Calculated properties

Pd/Si-terminated Fe2P-type Pd2Si(0001) with 12.4 O atoms per nm², deposited at random and annealed, mean of 2 samples, cut with its top layer 1.75 Å above the next (Pd/Si) layer, termination variant 1, 145 Å² surface cell; r²SCAN + Boltzmann transport (remark: this method missed its lab check on pure metals; some of the deposited atoms didn't stay); 1 − p, with p the Fuchs specularity parameter (0 for specular reflection) 0.529; thickness-normalized surface resistivity contribution, Δρ·t per surface, thick film 26.40 μΩ cm nm
tetragonal (P42/nmc) ZrO2 with Ge on 6.25% of the cation sites, stress-free, one quasi-random Zr30Ge2O64 cell; HSE06 on r²SCAN+rVV10 geometries (remark: not checked against measurements); ΔE$_{HOMO}$ relative to the polar Pca2_1 phase, aligned at the anions -0.09 eV; CBM position referenced to the CBM of the polar Pca21 phase, using anion alignment 0.25 eV
[Co(OH)$_4$]2− in water, tetrahedral, quartet; ωB97M-V/SMD//B3LYP-D4 with no outer waters; Wiberg bond index (WBI) between Co and the hydroxo ligand 0.28
the gas-phase dissociative electron attachment e⁻ + MoO2(OH) → MoO2⁻ + OH; CCSD(T)//ωB97X-D3(BJ) (remark: not checked against measurements; some of this molecule's thresholds have a large triples correction); thermodynamic threshold energy at 0 K 2.87 eV
MoSi2 (I4/mmm), interstitial B; PBEsol + defect scattering theory (remark: not checked against measurements; only the initial slope, as a whole at.% may add far less; may not be converged with the cell's size); Δρ$_0$,avg/c in the dilute limit 89.1 μΩ cm per at.%
electron-attachment-induced cleavage of vapor-phase CrO$_2$Cl(NH$_2$) into neutral CrO$_2$(NH$_2$) and the atomic chlorine anion; r²SCAN-D4//ωB97X-D3(BJ) (remark: not checked against measurements; the double hybrid and the other functionals disagree); thermodynamic threshold energy at 0 K -0.09 eV
non-crystalline Ga$_2$O$_3$, Ga atom (bonded to 5 O; to 6 O without the defect; 2.65 Å from the defect) at interstitial H (charge -1; as a hydroxyl; nearest metals Ga at 2.4 Å, Ga at 2.5 Å, Ga at 2.5 Å, Ga at 2.6 Å and Ga at 2.7 Å); LAK on r²SCAN geometries (remark: such values missed their lab check; a learned potential made the glass; metals trap two of the electrons, and in HSE06 such forms are almost never as stable as charge +1; includes a lasting rearrangement of the glass); ⁷¹Ga quadrupolar coupling constant C_Q 19.8 MHz
dissociative ionization channel e⁻ + Mn(O$_2$CH) → O$_2$CH⁺ + Mn + 2e⁻ (gas phase, rearranged cation); PBE0-D3(BJ)//ωB97X-D3(BJ) (remark: not checked against measurements); thermodynamic threshold energy at 0 K 11.51 eV
antipolar orthorhombic (Pbca) Hf$_{0.5}$Zr$_{0.5}$O$_2$ doped with 6.25 cat.% La, charge-compensated by oxygen vacancies on 1.56% of the O sites, epitaxial constraint: polar phase (001), biaxial strain -3%, orientation of lowest energy for this phase, 1 SQS, Hf$_{15}$Zr$_{15}$La$_2$O$_{63}$; LDA (remark: not checked against measurements); pseudocubic short-axis length 4.872 Å; intermediate axis length of the pseudocubic unit cell 5.068 Å; longest pseudocubic lattice parameter 5.271 Å
cuprite (Cu$_2$O), zirconium on the copper site; r²SCAN with HSE06 band edges (remark: an unsure finite-size correction; such peaks were too low in GaN); photoluminescence peak energy for radiative recombination of a conduction-band electron with the defect in charge state +3 1.37 eV
SrPdSi (P2$_1$3), structure optimized with r2SCAN; r²SCAN with spin–orbit coupling + Boltzmann transport with a constant mean free path (remark: the same calculation in r2SCAN missed its lab check); ordinary Hall coefficient for ω$_{cτ}$ ≪ 1 at 295 K (R$_H$ < 0 for electrons) 11.5 ×10⁻¹⁰ m³/C
ZrAl (Cmcm), Al_Zr–V_Zr defect complex; PBEsol (remark: the same calculation in r2SCAN missed its lab check on diffusion in compounds; its lowest form is Al vacancy plus 2 × Al on Zr's site; a lower path may exist); b-axis migration barrier 1.96 eV; E$_f$ + E$_m$ for diffusion along [010], stoichiometric crystal at 300 °C 5.61 eV; E$_{sp}$ − E$_{unrec}$ (∥ b), saddle point minus unreconstructed defect 1.78 eV
W(110) (bare) against a-Si$_3$N$_4$ terminated by NH$_2$ at 4.3 per nm² and NH at 4.3 per nm², initial uptake of AlCl3 with no inhibitor, precursor pressure at the surface 10 Pa; transition-state theory on r²SCAN+rVV10 (no better than guessing on published processes) (remark: this method missed its lab check on sticking probabilities; first steps on ideal surfaces, not a film's selectivity; one patch of a glass that a learned potential made; the slab has a lower form; this approach missed its lab check on selectivity; uptake on Si3N4 may be too high; uptake on W(110) may be too high); log10(R_W(110)/R_Si$_3$N$_4$) for uptake at 150 °C 0.0; log10(R_W(110)/R_Si$_3$N$_4$) for uptake at 250 °C 0.0; log10(R_W(110)/R_Si$_3$N$_4$) for uptake at 350 °C 0.0
an isolated pair of neutral Na and Hg atoms, lowest electronic state found, relative to the separate atoms; scalar-relativistic LDA (remark: not checked against measurements); E$_{int}$ at R = 2 Å 2.145 eV; E$_{int}$ at R = 2.2 Å 0.876 eV; E$_{int}$ at R = 2.4 Å 0.241 eV; E$_{int}$ at R = 2.6 Å -0.067 eV; E$_{int}$ at R = 2.8 Å -0.202 eV; E$_{int}$ at R = 3 Å -0.248 eV
gaseous Rh(NMe2)3⁺, doublet, cation of: tris(dimethylamido)rhodium; r²SCAN-D4//ωB97X-D3(BJ) (remark: a structure keeps a stray imaginary mode); ΔE$_{elec}$ (quartet − doublet) 0.74 eV
gaseous PhSH, name: benzenethiol; binary-encounter-Bethe (BEB) theory on Hartree-Fock orbitals with an ωB97M-V threshold (remark: not checked against measurements); total ionization cross section at an incident electron energy of 70 eV 16.2 Å²; total ionization cross section at an incident electron energy of 100 eV 15.6 Å²; total ionization cross section at an incident electron energy of 200 eV 12.2 Å²; total ionization cross section at an incident electron energy of 500 eV 7.08 Å²; total ionization cross section at an incident electron energy of 1000 eV 4.27 Å²